Crystal; System; Functional; Remark; Energy to detach one atom as an isolated adatom [eV]
a 4-atom In cluster on β-Si3N4(10-10) with 4.5 NH2 and 4.5 NH per nm²; lowest form found, unreacted with the surface; rev-vdW-DF2; "the same calculation in r2SCAN+rVV10 missed its lab check; may include a change of the surface itself"; 1.55